Q: What does DFT-r2SCAN give for MnGaAl3 (Imma, #74)?
A: The bulk modulus B_0 is 85 GPa.

Q: What does DFT-r2SCAN give for Hf3TiC4 (R-3m)?
A: The bulk modulus B_0 is 246 GPa.